Calculated properties

optB88-vdW//rev-vdW-DF2 run on O-transfer step from adsorbed CH₂C(O)CHN(CH₂)CH₂O to the Cu(111) surface, CH₂C(O)CHN(CH₂)CH₂O* → CH₂N(CH₂)CHC(CH₂)O* + O* (remark: the same calculation in rev-vdW-DF2 missed its lab check) finished: Ea from the adsorbed reactant = 0.62 eV
r²SCAN+rVV10//rev-vdW-DF2 run on reaction MoO2(acac)* → MoO(acac)* + O* on Mo(110), acac: acetylacetonate (remark: the same calculation in rev-vdW-DF2 missed its lab check; the barrier may be too low, as DFT didn't follow the whole path) finished: Ea from the adsorbed reactant = 0.30 eV
r²SCAN+rVV10//rev-vdW-DF2 run on the reaction (EtCp)* → cyclo[C(CHCH3)CHCHCHCH]* + H* on Si-terminated IrSi(011) (axes b < a < c) (remark: the same calculation in rev-vdW-DF2 missed its lab check) finished: Ea from the adsorbed reactant = 0.31 eV
RPBE//rev-vdW-DF2 run on the reaction TiCpN* → Ti(Cp)* + N* on N/Ti-terminated TiN(100) finished: Ea from the adsorbed reactant = 2.80 eV
optB88-vdW//rev-vdW-DF2 run on reaction Rh(acac)(CO)* → Rh(acac)* + CO* on Rh(111), acac: acetylacetonate (remark: the same calculation in rev-vdW-DF2 missed its lab check) finished: Ea from the adsorbed reactant = 0.51 eV
optB88-vdW//rev-vdW-DF2 run on SiF₂I₂* → SiF₂I* + I* step on the Si-terminated RhSi(011) slab (MnP prototype, axes b < a < c) (remark: the same calculation in rev-vdW-DF2 missed its lab check) finished: Ea from the adsorbed reactant = 0.13 eV, Ea,app (from the gas-phase reactant) = -0.64 eV
optB88-vdW//rev-vdW-DF2 run on the reaction C2H4* → CH2CH* + H* on Si-terminated Mo5Si3(110) (remark: the same calculation in rev-vdW-DF2 missed its lab check) finished: Ea from the adsorbed reactant = 0.85 eV, Ea,app (from the gas-phase reactant) = -0.57 eV
r²SCAN+rVV10//rev-vdW-DF2 run on the reaction AlFI2* → AlI2* + F* on Al-terminated γ-TiAl(110) (remark: the same calculation in rev-vdW-DF2 missed its lab check; the slab's lower magnetic state isn't used) finished: Ea from the adsorbed reactant = 0.64 eV, Ea,app (from the gas-phase reactant) = -1.92 eV
RPBE//rev-vdW-DF2 run on the reaction Al(CH3)I2* → AlI2* + CH3* on Al-terminated Al3Ta(110) (remark: the saddle has no imaginary mode on a rigid slab) finished: Ea from the adsorbed reactant = 0.68 eV, Ea,app (from the gas-phase reactant) = -0.52 eV
optB88-vdW//rev-vdW-DF2 run on the reaction SiBrCl2* → SiBrCl* + Cl* on Si-terminated TaSi2(10-12) (remark: the same calculation in rev-vdW-DF2 missed its lab check) finished: Ea from the adsorbed reactant = 0.13 eV
r²SCAN+rVV10//rev-vdW-DF2 run on the reaction MoO2Cl2* → MoO2Cl* + Cl* on Si-terminated hexagonal MoSi2(10-11) (remark: the same calculation in rev-vdW-DF2 missed its lab check) finished: Ea from the adsorbed reactant = 0.15 eV, Ea,app (from the gas-phase reactant) = -3.65 eV
optB88-vdW//rev-vdW-DF2 run on dissociation of adsorbed SiBr₂Cl₂ into SiBr₂Cl* and Cl* on Si-terminated NbSi₂(101̄2) (remark: the same calculation in rev-vdW-DF2 missed its lab check; a lower path, on which other bonds change too, may exist) finished: Ea from the adsorbed reactant = 0.42 eV, Ea,app (from the gas-phase reactant) = -0.16 eV